DFT results

r2SCAN on HSE06 geometries gives Ca on Ga's site next to Zn on Ga's site in wurtzite GaN (P63mc) (charge -1, spin 1/2, about Cs symmetry, nucleus: N with 3 Ga at 1.91 to 1.92 Å and 1 Zn at 2.00 Å, 3.11 Å from the atom with the most spin, mean of 2 alike) a quadrupole coupling eQVzz/h of ¹⁴N of -0.68 MHz and a net spin on the atom (in its Voronoi cell) of 0.034 electrons. HSE06 gives the N-N pair (N$_\text{O}$–N$_\text{O}$) in hexagonal lanthanum oxide (P$\bar{3}$m1) (charge +2, spin 1, on the O site with 6 La at a mean 2.73 Å and the O site with 4 La at a mean 2.39 Å, about Cs symmetry, nucleus: N with 1 N at 1.26 Å and 3 La at 2.46 to 2.61 Å, part of the defect, 1.26 Å from the atom with the most spin) (remark: the sign means little, as η is near 1) a quadrupole coupling eQVzz/h of ¹⁴N of -0.50 MHz and a field-gradient asymmetry η of 0.91. r2SCAN on HSE06 geometries gives Al on B's site next to Be on B's site in h-BN (P63/mmc) (at the measured lattice, charge 0, spin 1/2, about C1 symmetry, nucleus: N with 3 B at 1.43 to 1.47 Å, 2.46 Å from the atom with the most spin) a quadrupole coupling eQVzz/h of ¹⁴N of 0.49 MHz and a net spin on the atom (in its Voronoi cell) of 0.025 electrons. r2SCAN on HSE06 geometries gives the Hf-vacancy pair (Hf$_\text{Si}$–V$_\text{N}$) in β-silicon nitride (P6$_{3}$/m) (charge 0, spin 1/2, on the N site with 3 Si at a mean 1.73 Å, about Cs symmetry, nucleus: N with 2 Si at 1.71 Å and 1 Hf at 2.07 Å, 2.07 Å from the atom with the most spin) (remark: the sign means little, as η is near 1) a quadrupole coupling eQVzz/h of ¹⁴N of -1.49 MHz. r2SCAN on HSE06 geometries gives Zn on Al's site next to a vacancy of N in wurtzite AlN (P63mc) (charge -1, spin 1/2, about Cs symmetry, nucleus: N with 4 Al at 1.87 to 1.89 Å, 1.88 Å from the atom with the most spin) a quadrupole coupling eQVzz/h of ¹⁴N of -0.18 MHz and a net spin on the atom (in its Voronoi cell) of 0.049 electrons. r2SCAN on HSE06 geometries gives the Ti-N pair (Ti$_\text{Hf}$–N$_\text{i}$) in baddeleyite-type hafnium oxide (charge +2, spin 1/2, about C1 symmetry, nucleus: N with 2 O at 1.35 to 1.36 Å, 3 Hf at 2.43 to 2.93 Å and 1 Ti at 2.59 Å, part of the defect and with the most spin) a quadrupole coupling eQVzz/h of ¹⁴N of 5.11 MHz and a net spin on the atom (in its Voronoi cell) of 0.663 electrons. r2SCAN on HSE06 geometries gives the N-Zr pair (N$_\text{O}$–Zr$_\text{Si}$) in quartz (silica) (P3$_{2}$21) (charge +2, spin 1/2, about C1 symmetry, nucleus: N with 1 O at 1.32 Å, 1 Si at 1.79 Å and 1 Zr at 2.17 Å, part of the defect and with the most spin) a quadrupole coupling eQVzz/h of ¹⁴N of -5.64 MHz and a net spin on the atom (in its Voronoi cell) of 0.605 electrons. r2SCAN on HSE06 geometries predicts that the B-N pair (B$_\text{Si}$–N$_\text{O}$) in disilicon dinitride oxide (Cmc2$_{1}$) (charge -1, spin 1/2, about C1 symmetry, nucleus: N with 1 B at 1.60 Å and 2 Si at 1.71 Å, 2.52 Å from the atom with the most spin) has a quadrupole coupling eQVzz/h of ¹⁴N of -2.18 MHz and a net spin on the atom (in its Voronoi cell) of 0.043 electrons. r2SCAN on HSE06 geometries predicts that N on O's site next to Y on Zr's site in HfZrO4 (Pc) (polar orthorhombic phase, Hf and Zr in alternate (001) planes, charge +3, spin 1/2, on the O site with 1 Hf and 2 Zr at a mean 2.11 Å, about C1 symmetry, nucleus: N with 2 O at 1.33 to 1.35 Å, 2 Hf at 2.25 to 2.72 Å and 1 Y at 2.35 Å, part of the defect and with the most spin) has a quadrupole coupling eQVzz/h of ¹⁴N of 4.90 MHz and a net spin on the atom (in its Voronoi cell) of 0.525 electrons. r2SCAN on HSE06 geometries predicts that the F-N pair (F$_\text{O}$–N$_\text{O}$) in zircon (ZrSiO$_{4}$) (charge +1, spin 1/2, about Cs symmetry, nucleus: N with 1 Si at 1.74 Å and 2 Zr at 2.22 to 2.30 Å, part of the defect and with the most spin) has a quadrupole coupling eQVzz/h of ¹⁴N of 5.57 MHz and a net spin on the atom (in its Voronoi cell) of 0.855 electrons. r2SCAN on HSE06 geometries gives the Ga-N pair (Ga$_\text{Al}$–N$_\text{O}$) in alpha-alumina (charge 0, spin 1/2, about C1 symmetry, nucleus: N with 1 Ga at 1.89 Å and 3 Al at 1.89 to 2.03 Å, part of the defect and with the most spin) a quadrupole coupling eQVzz/h of ¹⁴N of 5.75 MHz and a net spin on the atom (in its Voronoi cell) of 0.797 electrons. r2SCAN on HSE06 geometries gives the N-N pair (N$_\text{O}$–N$_\text{O}$) in monoclinic zirconia (charge -1, spin 1/2, on the O site with 4 Zr at a mean 2.21 Å and the O site with 4 Zr at a mean 2.21 Å, about Ci symmetry, nucleus: N with 4 Zr at 2.12 to 2.27 Å, part of the defect and with the most spin, mean of 2 alike) (remark: this charge is never the stable one) a quadrupole coupling eQVzz/h of ¹⁴N of 3.52 MHz and a net spin on the atom (in its Voronoi cell) of 0.415 electrons.